Calculated properties

| formula | case | theory | remark | log10 θeq of the intact molecule at 250 °C, neglecting reactions |
|---|---|---|---|---|
| a-SiO₂ (4.1 OH/nm²) | (cyclopentadienyl)tris(dimethylamido)hafnium adsorbed on a full inhibitor layer of 1,2,4-triazole (bound by triazole + OH* → C2H2N3* + H2O; 3.4 per nm²), less one molecule per cell,, A = 1.45 nm², P = 10 Pa | transition-state theory on optB88-vdW//r2SCAN+rVV10 | not checked against measurements; one patch of a glass that a learned potential made; the slab has a lower form; with estimated vibrations | -4.7 |
| Co(0001), with a full layer of H in fcc hollows | aniline adsorbed, 0.84 nm² cell, gas at 10 Pa | transition-state theory on optB88-vdW//r2SCAN+rVV10 | not checked against measurements | -5.8 |